Calculations on an In atom (neighbours O at 2.01, 2.02, 2.10 and 2.24 Å; nearest metal Zn at 3.09 Å; 2.17 Å from the defect) at an O vacancy (charge +2; the missing O was bonded to 2 In and 1 Ga; nearest metals In at 2.2 Å, Ga at 2.3 Å, In at 2.4 Å, In at 3.3 Å and Ga at 3.6 Å) in amorphous InGaZnO4 of low density (5.53 g/cm³) with r²SCAN ΔSCF (remark: not checked against measurements; a learned potential made the glass; without the cell's charged background, about 0.2 eV higher per unit of positive charge) yield an indium 3d core-level binding energy minus its mean value in the film without defects of 0.85 eV.